Within r²SCAN+rVV10, Ge(111), with one H on each top Ge atom, after replacing 7.2 H per nm² by Br (1.25 nm² cell) (remark: from a provisional projection) is found to have an initial mean ICOHP of intact Ge–Ge backbonds, surface Ge later bonded to 1 added Br of -5.29 eV and an ICOHP_avg,after of retained Ge–Ge back bonds for surface Ge coordinated by 1 added Br of -5.26 eV.